Simulation summary

Crystal  Space group  System  Functional  Result
rhombohedral Al$_2$Te$_3$  R$\bar{3}$m, No. 166  (0001) slab  r²SCAN+D4  surface energy γ 0.12 J/m^2
triclinic Na$_6$MgZr$_3$Si$_2$O$_8$(PO$_4$)$_4$  P1, No. 1  -  G0W0@r²SCAN, before the exciton  calculated G0W0 band gap without excitonic effects 7.74 eV